| Formula | Space group | System | Functional | Remark | Result |
|---|---|---|---|---|---|
| hexagonal lanthanum oxide | P-3m1 | carbon-for-oxygen substitution, total spin moment of 1 μB in the +5 charge state and 0 μB in the +4 charge state, with a metastable structure in the +4 charge state | HSE06 | one charge is never the lowest (negative U); an unsure charge correction; the host also self-traps holes; such values missed their lab check | emission width at 0 K (hole capture at charge +4) 0.63 eV |
| monoclinic HfO2 | P21/c | F on O's site next to Ti on Hf's site, on the O site with 3 Hf neighbours at a mean 2.08 Å, net spin 0 μB at charge +1 and 1 μB at charge 0, in a metastable form at charge 0 | DD-r2SCAN | such values missed their lab check | emission width at 0 K (electron capture at charge +1) 0.61 eV |
| 4H-silicon carbide | - | fluorine-for-carbon substitution next to a carbon monovacancy, one C(h) and one C(k) site, total magnetic moment 0 μB in charge state +1 and 1 μB in charge state 0, metastable configuration for charge 0 | HSE06 | it has rearranged away from the named sites; such values missed their lab check | emission width at 0 K (hole capture at charge 0) 0.40 eV |
| zinc-blende ZnS | F-43m | vacancy of Zn, net spin 1 μB at charge +1 and 0 μB at charge 0 | HISS | such values missed their lab check | emission width at 0 K (electron capture at charge +1) 0.27 eV |
| low quartz (silica) | - | arsenic-for-silicon substitution next to a zirconium-for-silicon substitution, spin-polarized, total moment 1 μB at charge state 0 and 0 μB at charge state -1 | HISS | one charge is never the lowest (negative U); such values missed their lab check | emission width at 0 K (electron capture at charge 0) 0.67 eV; emission width at 0 K (hole capture at charge -1) 0.60 eV |
| C | Fd-3m | Mn on C's site, net spin 1 μB at charge 0 and 0 μB at charge -1 | r2SCAN | such values missed their lab check | emission width at 0 K (electron capture at charge 0) 0.14 eV; emission width at 0 K (hole capture at charge -1) 0.14 eV |
| alpha-Al2O3 | R-3c | Y on Al's site next to a vacancy of O, net spin 0 μB at charge 0 and 1 μB at charge -1 | HSE06 | such values missed their lab check | emission width at 0 K (hole capture at charge -1) 0.67 eV |
| zinc blende gallium antimonide | - | chromium-for-gallium substitution, spin-polarized, total moment 3 μB at charge state 0 and 4 μB at charge state -1 | HSE06 | may be a broken-symmetry spin state; such values missed their lab check | emission width at 0 K (electron capture at charge 0) 0.06 eV; emission width at 0 K (hole capture at charge -1) 0.06 eV |
| zinc blende gallium arsenide | - | interstitial tungsten atom, spin-polarized, total moment 3 μB at charge state +3 and 2 μB at charge state +2 | r2SCAN | one charge would lose its carrier to a band; such values missed their lab check | emission width at 0 K (electron capture at charge +3) 0.12 eV |
| wurtzite gallium nitride | - | arsenic-for-nitrogen substitution next to an arsenic-for-nitrogen substitution, spin-polarized, total moment 1 μB at charge state +1 and 0 μB at charge state 0 | DD-r2SCAN | such values missed their lab check | emission width at 0 K (electron capture at charge +1) 0.38 eV; emission width at 0 K (hole capture at charge 0) 0.34 eV |
| diamond cubic silicon | Fd-3m | interstitial carbon atom, spin-polarized, total moment 1 μB at charge state +1 and 0 μB at charge state 0 | r2SCAN | such values missed their lab check | emission width at 0 K (electron capture at charge +1) 0.13 eV |
| wurtzite AlN | P63mc | Mo on Al's site, net spin 4 μB at charge -1 and 5 μB at charge -2 | HSE06 | such values missed their lab check | emission width at 0 K (hole capture at charge -2) 0.46 eV |